First-principles data

HISS predicts that V_O–N complex near the a-HfO2/a-InGaZn4O7 interface (1.8 Å into the amorphous InGaZn4O7 from interface 1) (remark: one site in one model; shallow levels aren't counted; includes a wider rearrangement of the stack; its depth differs with its charge) has a stable charge with the Fermi level at the VBM of amorphous InGaZn4O7 of 4 e and a stable charge with the Fermi level at the CBM of amorphous InGaZn4O7 of -1 e.
HSE06 predicts that Si replacing Zn, plus added H, near the interface of an amorphous Al2O3 layer on amorphous InGaZn4O7 (2.6 Å into the amorphous InGaZn4O7 from interface 1) (remark: one site in one model; shallow levels aren't counted; includes a wider rearrangement of the stack) has a stable charge with the Fermi level at the VBM of amorphous InGaZn4O7 of 3 e and a stable charge with the Fermi level at the CBM of amorphous InGaZn4O7 of 1 e.